First-principles data

| compound | symmetry | system | functional | average DOS within approximately ±0.4 eV of the Fermi level [states/eV per atom] |
|---|---|---|---|---|
| Nb3W2Mo4 | P-3m1, trigonal | - | HSE06 | 0.421 |
| HfTiZnGa | I-4m2, tetragonal | V(Hf)^{×}, 32-atom supercell | MS1 | 0.738 |